Crystal; Theory; Result
hBN:C,O,Be [C_B at (0,0), (1,0), (1,1) + C_N at (0,-1), (0,0), (1,1) + O_N at (2,1) + Be_B at (1,-1), strain ε = (+3%, −1%)]; ΔSCF with r²SCAN (spin-purified singlet); zero-phonon line 2.172 eV
NV⁻ in 3C-SiC with back C at (−1, −0.8, +0.5)% strain; ΔSCF r²SCAN; zero-phonon line 1.014 eV
OV⁰ with C at three back sites in 3C-SiC strained by (−1%, −1%, −1%); VASP (PBE, k-mesh); "zero-phonon line 1.196 eV; Huang-Rhys factor S 1.79; Stark dipole (z component) -0.378 D"
NV⁻ in (+2, +1.2, +2)%-strained diamond with one germanium impurity in the cap position and another in the back position; ΔSCF r²SCAN; zero-phonon line 1.404 eV